First-principles data

PBE+D3 predicts that Al<sub>2</sub>BiLaO<sub>6</sub> (space group #132) (remark: doubtful: it includes the strain energy of another functional's geometry) has an energy relative to the I-42m order of 0.943 meV/atom.

PBE gives ordered Hf<sub>0.75</sub>Zr<sub>0.25</sub>O<sub>2</sub> (space group #38) an energy relative to the I-42m order of -0.110 meV/atom.